DFT results

## tetragonal SrTiN2(001) grown on emplectite BiCuS2(001)
r2SCAN+rVV10 results
work of interfacial separation: 0.835 J/m^2
d_min (film–substrate): 1.93 Å
interface dipole: -2.18 eV

## Fm-3m YP(100) on P4/nmm CaHI(001)
r2SCAN+rVV10 results
remark: this method failed a lab check: work of separation
work of interfacial separation: 0.445 J/m^2

## tetragonal CuGaSe2(110) grown on orthorhombic MoO3(100)
r2SCAN+rVV10 results
work of interfacial separation: 0.424 J/m^2
d_min (film–substrate): 1.96 Å
interface dipole: -1.46 eV

## tetragonal PrOCl(001) grown on cubic BaSnO3(100)
r2SCAN+rVV10 results
work of interfacial separation: 0.626 J/m^2
d_min (film–substrate): 2.68 Å
interface dipole: -0.869 eV